First-principles data

The O(i)⁰ defect in Ta4V2C3 (P3m1) (36-atom cell) was studied in LDA, where its near-Fermi-level density of states (DOS, window half-width ≈ 0.4 eV) equals 0.469 states/eV per atom.
Within HSE06, the Ti(Sb) defect in a sheet of SbBO3 (1 in 6) is found to have an a-axis length of 4.699 Å, a unit-cell edge length b of 4.849 Å, a thickness d from the bottommost to the topmost atom of 4.039 Å, a mean distance between the dopant and its 3 nearest neighbours of 1.879 Å and a per-atom area change ΔA/A0 of -1.033 %.
Within MEAM (force field), Fe3Co2Ni2 (R3m) is found to have a compression modulus of 195 GPa.
Within SOGGA11, CoPtSi (P4/nmm) is found to have a near-Fermi-level density of states (DOS, window half-width ≈ 0.4 eV) of 0.939 states/eV per atom.
Within HSE06, La3Ga6Si5Ge (R3) is found to have a near-Fermi-level density of states (DOS, window half-width ≈ 0.4 eV) of 0.279 states/eV per atom and an E_mix (ref. LaGa2Ge2 and LaGa2Si2, both P-3m1) of -0.148 meV atom⁻¹.
RuRh2Al3 (P4/mmm) was studied in WC, where its near-Fermi-level density of states (DOS, window half-width ≈ 0.4 eV) equals 0.311 states/eV per atom.
Ti3Te2 (I4/mmm) was studied in LDA, where its near-Fermi-level density of states (DOS, window half-width ≈ 0.4 eV) equals 0.885 states/eV per atom.
Within HSE06, the (010) face of Li2Ba2ThS5 (C2/m) (8.4 Å film) is found to have a calculated direct band gap of 3.158 eV.
The Vac(Al)⁰ defect (site 3 of 5) in La2GaAl7 (P4mm) (30-atom cell) was studied in r2SCAN+D3(BJ)-ATM (remark: doubtful: the average over energy may be far from the value at the Fermi level itself, and can even change the other way), where its near-Fermi-level density of states (DOS, window half-width ≈ 0.4 eV) equals 0.424 states/eV per atom.
Within MS1, the (010) surface of ScAu5 (C2/m) (8.1 Å film) is found to have a near-Fermi-level density of states (DOS, window half-width ≈ 0.2 eV) of 0.445 states/eV per atom.
In substituting for Au in ZrAu (P4/nmm) (1 in 16) was studied in SOGGA, where its near-Fermi-level density of states (DOS, window half-width ≈ 0.4 eV) equals 0.550 states/eV per atom.
The Vac(Pd)⁰ defect (site 2 of 2) in CaPd6In6 (C2/m) (26-atom cell) was studied in r2SCAN+SOC, where its near-Fermi-level density of states (DOS, window half-width ≈ 0.4 eV) equals 0.461 states/eV per atom.